Calculated properties

formula  symmetry  theory  result
RbK2CeF8  I-4m2  HSE06  theoretical direct gap Eg^dir 0.42 eV
K2Pd3Se4  Fddd  r2SCAN+rVV10  shortest Pd–Se distance 2.46 Å; shortest K–Se distance 3.42 Å
Rb₂MoCl₆  R3̄m  r2SCAN+U+rVV10 shifted to the HSE06 gap  absorption coefficient at 589 nm from direct transitions 0.0075 per μm; photovoltaic efficiency limit of a 0.5 μm film from direct optical transitions 16.2 %
Y₂IrGa₆  C2/m  r²SCAN  mean atomic volume 18.4 A^3/atom
Ti2S  Pnma  r²SCAN  Ti 3d PDOS at EF (states/eV/Ti atom) 0.85; S 3p PDOS at EF (states/eV/S atom) 0.077
Cu₂AgAl₂  P4/mbm  r²SCAN  mean Cu Bader volume 17.6 Å3; mean Ag Bader volume 18.2 Å3; mean Al Bader volume 8.8 Å3
FeRh₅Pt₂  I4/mmm  r²SCAN  per-atom electron population of the occupied Fe(3d) states 6.4; mean energy of the filled iron 3d states measured from the Fermi level -3.57 eV; per-atom electron population of the occupied Rh(4d) states 8.2; mean energy of the filled rhodium 4d states measured from the Fermi level -2.81 eV; per-atom electron population of the occupied Pt(5d) states 8.9; mean energy of the filled platinum 5d states measured from the Fermi level -3.72 eV
Ta4NbW5  P4/mmm  r²SCAN  mean interband ε″ (800–2500 nm) 21
Y₆BiAs₂P₃  C2/m  r²SCAN  reflectivity at 450 nm 34 %; reflectivity at 550 nm 35 %; reflectivity at 633 nm 36 %; reflectivity at 650 nm 36 %
NaTeO2Br  P21/m  r2SCAN shifted to the HSE06 gap  long-wavelength index of refraction 2.02; ion-clamped dielectric constant 4.06; refractive index at 589 nm 2.10; long-wavelength birefringence 0.230; Δn(589 nm) 0.279; Abbe coefficient 16
Sn2As2Se5  P-3m1  r2SCAN+rVV10  formation energy per atom -0.22 eV per atom
V₃CrMn₄  P4/mmm  r²SCAN  Fermi-level density of states 0.47 per eV per atom
Mn₂IrSi  F4̄3m  r²SCAN  small-sphere absorption in water over the 400–700 nm range 12 μm²/μm³; small-sphere absorption in water over the 700–1350 nm range 5.3 μm²/μm³
LaCrGeO5  Pbam  r2SCAN+U  maximum sphere-projected spin moment 2.40 Bohr magnetons; stabilization energy of the best altermagnetic state over the best competing magnetic state -42 meV per magnetic atom
Ag₂Au₂Sb  P4/mbm  r²SCAN  reflectivity at 450 nm 66 %; reflectivity at 550 nm 75 %; reflectivity at 633 nm 75 %; reflectivity at 650 nm 75 %
CuNiAuO₄  Imma  r2SCAN+U  total magnetic moment per atom 0.28 μ_B/atom